PtBe₄C in P4/mmm, no. 123
functional: r²SCAN+rVV10
mass per unit volume: 7.63 g/cm³
energy relative to competing phases: 148 meV atom⁻¹
cohesive energy of the solid: 5.22 eV per atom
electronic DOS g(EF): 0.08 per eV per atom

NaBiSn₂Te₄ in R3̄m, no. 166
functional: r²SCAN+rVV10
mass per unit volume: 6.30 g/cm³
energy relative to competing phases: 5 meV atom⁻¹
cohesive energy of the solid: 3.04 eV per atom